First-principles data

When the reaction CH3C(O)2CHC(CH)O* + O* → CH3C(O)2CHC(C)O* + OH* on Ru(10-11) is calculated with RPBE//rev-vdW-DF2 (remark: not checked against measurements), the surface reaction energy ΔE, each adsorbate in its own cell is 0.10 eV. When the formation of HCOO* and H* from HCOOH* on the Mo(110) slab with Cp preadsorbed at a surface density of 2.3 nm⁻² (1.75 nm² cell) is calculated with rev-vdW-DF2 (remark: not checked against measurements), the surface reaction energy ΔE, each adsorbate in its own cell is -1.31 eV.